Simulation summary

When a complex of an interstitial H atom and a Ga vacancy (H<sub>i</sub>–V<sub>Ga</sub>) in beta-Ga<sub>2</sub>O<sub>3</sub> (space group C2/m) (on the Ga site with 4 O neighbours at a mean 1.84 Å, net spin 1 μB at charge -1 and 0 μB at charge -2, in a metastable form at charge -2) is calculated with DD-r²SCAN (remark: such values missed their lab check), the vertical emission energy for radiative electron capture at charge state -1 is 1.09 eV and the vertical photoionisation energy for electron release from charge state -2 is 3.80 eV.
We ran ωB97M-V/SMD//B3LYP-D4 on the breaking of the silicon-silicon bond in SiF<sub>3</sub>-SiH<sub>2</sub>OH (a molecular model of silicon) by HF under aqueous conditions (3 further explicit waters, etchant at 1 mol/L, associative path) (remark: this method missed its lab check; the change with temperature is unreliable) and found that its activation free energy at 80 °C (largest rise from the reactants or any earlier minimum, on or off the pathway) is 91.3 kJ/mol and its log₁₀(k<sub>TST</sub>/s⁻¹) per bond (80 °C, [etchant] = 1 M) is -0.6.
We ran r²SCAN on Ar on Ru's site near Ru on Al's site in AlRu (space group Pm-3m) (remark: not checked against measurements; may not be converged with the cell's size; it's magnetic in only some functionals) and found that its formation energy relative to the Ar_Al substitution is -0.69 eV.
When a surface W atom (bonded to 10 W, and to Cl of the adsorbate; level with the adsorbate-free surface's top heavy atom; one of 6 alike) beside the adsorbed product of the step TiCl2* → TiCl* + Cl* (earlier: TiCl4 dissociates at its bond to Cl, then the fragment gives Cl to the face) on pristine tungsten (110) substrate (coverage 0.88 per nm²) is calculated with PBEsol ΔSCF on r²SCAN+rVV10 geometries (remark: its lab check passed, but had no case like this; the product may have lower forms), the W 4f7/2 binding energy (referenced to the Fermi level, calibrated to one measured line) is 31.27 eV and the tungsten 4f7/2 core-electron binding energy shift (ΔCEBE) from the same level in the substrate is -0.12 eV.
We ran HSE06 on r²SCAN+rVV10 geometries on O-deficient, C-doped tetragonal HfO<sub>2</sub> (P42/nmc) with 3.12% C on anion sites and 3.12% compensating vacancies on O sites (stress-free, Hf32C2O60 cell) (remark: the same calculation in r2SCAN+rVV10 missed its lab check; the tetragonal cell is distorted, and is tetragonal only on average) and found that its energy relative to the polar orthorhombic Pca2_1 phase is -18.0 meV per formula unit.
We ran DD-PBE0 on HSE06 geometries on Ca on Hf's site next to Nb on Hf's site in monoclinic HfO2 (space group P21/c) (charge 0, spin 1/2, about C1 symmetry, nucleus: Nb with 7 O at 1.86 to 2.32 Å, part of the defect, 3.73 Å from the atom with the most spin) (remark: this charge is never the stable one) and found that its N↑ − N↓ in the atom's Voronoi cell is -0.001 electrons.
We ran harmonic transition-state theory on RPBE//rev-vdW-DF2 on the reaction Ru(C2H5)Cp(CO)2* → Ru(C2H5)(CO)2* + (Cp)* on Ru(0001) precovered with 1.9 (Cp) per nm² (1.59 nm² cell) (remark: DFT didn't follow the whole path; may be too fast, as any rise to the separated fragments isn't counted) and found that its log₁₀ of the reaction probability per gas-surface collision at 300 °C, without blocking by the layer is -18.8.
When C substituting for O (C<sub>O</sub>) in ZrHfO<sub>4</sub> (space group Pc) (on the O site with 2 Hf + 2 Zr neighbours at a mean 2.19 Å, net spin 0 μB at charge +2 and 1 μB at charge +1, in a metastable form at charge +1) is calculated with HSE (remark: it has rearranged away from the named sites; one charge is never the lowest (negative U); such barriers missed their lab check, and real ones can be far lower), the Marcus barrier for conduction-band electron capture by the +2 charge state is 0.01 eV.
We ran PBE0-D3(BJ)/SMD//B3LYP-D4 on the aqueous cleavage of the Si-O bond of SiH(OSiH3)2-OSiH3 (a cluster model of hydrogen silsesquioxane) by HF2⁻ (3 further explicit waters, etchant at 1 mol/L, associative path) (remark: this method missed its lab check) and found that its product-complex free energy at 25 °C, referenced to the free reactants is 23.3 kJ/mol.
We ran DD-PBE0 on HSE06 geometries on Al substituting for Y (Al<sub>Y</sub>) in C-type Y<sub>2</sub>O<sub>3</sub> (charge +1, spin 1/2, on the Y site with 6 O at a mean 2.28 Å, about C1 symmetry, nucleus: Y with 6 O at 2.23 to 2.39 Å, 2.23 Å from the atom with the most spin) (remark: the isotropic part lacks core polarization) and found that its ⁸⁹Y Fermi contact coupling a<sub>iso</sub> is 9.11 MHz and its anisotropic ⁸⁹Y hyperfine parameter b (A∥ = a + 2b) is 0.22 MHz.
We ran GGA-PBEsol on interstitial F at the Σ9 (221)[1-10] symmetric tilt grain boundary in fluorite CoSi2 (one solute atom per 1.27 nm²) (remark: not checked against measurements; the two sides sheared, so it depends on the coverage) and found that its segregation energy from its most stable form, which pushes one Co off its site into an interstice, in bulk CoSi2 (negative if bound) (most stable site) is -0.57 eV.
When the first transition state in the aqueous cleavage of the Si-N bond of Si(OSiH3)2(NH2)-NHSiH3 (a cluster model of silicon oxynitride) by H2F3⁻ (3 further explicit waters, etchant at 1 mol/L, associative path; at this point: Si-F forms) is calculated with ωB97M-V/SMD//B3LYP-D4, the Si–N(leaving group) Wiberg bond index is 0.84, the IAO net charge q(Si) of the central atom is 1.86 e, the IAO partial charge of the leaving nitrogen atom is -1.18 e and the bond order (Wiberg) of the nascent Si–F bond is 0.12.
We ran binary-encounter-Bethe (BEB) theory on G0W0 levels//ωB97X-D3(BJ) on gaseous GeClI3 (name: chlorotriiodogermane) (remark: not checked against measurements) and found that its total electron impact ionisation cross-section at 10 eV is 0.0220 Å², its total electron impact ionisation cross-section at 12 eV is 2.00 Å², its total electron impact ionisation cross-section at 15 eV is 6.27 Å², its total electron impact ionisation cross-section at 20 eV is 12.2 Å², its total electron impact ionisation cross-section at 30 eV is 19.0 Å² and its total electron impact ionisation cross-section at 50 eV is 22.8 Å².
When a surface Ti atom (bonded to 6 O; 1.5 Å below the adsorbate-free surface's top heavy atom) beside intact adsorbed Hf(OMe)4 on hydroxylated anatase TiO<sub>2</sub>(001) at a terminal OH coverage of 4.7 nm⁻² (coverage 0.78 per nm²) is calculated with PBEsol ΔSCF on r²SCAN+rVV10 geometries (remark: its lab check passed, but had no case like this; the real surface's full reconstruction is left out; its calibration, in a metal, may not carry over; less sure for a transition metal in a compound), the Ti 2p3/2 core ionization energy (relative to the vacuum level of the surface with no adsorbate, calibrated using one experimental peak) is 463.00 eV.
We ran G0W0@ωB97X-D3(BJ)//ωB97X-D3(BJ) on gaseous ZnCl(OPh) (name: chloro(phenoxo)zinc) and found that its binding energy of occupied level 1 counted down from the HOMO, degenerate levels counted once is 8.4 eV.
We ran r²SCAN+rVV10 on the band of the rock of CH3 bonded to C (the lower in wavenumber of 2 such; one mode per cell) at the reacting site after the step O-H* + Hf(MeCp)2Me(OMe) → O-Hf(MeCp)Me(OMe)* + MeCpH on α-cristobalite SiO2(101) with 4.9 single silanols per nm² (1.6 nm² cell) (remark: not checked against measurements; the product may have lower forms) and found that its infrared band strength per cell for out-of-plane polarisation is 0.2 km/mol.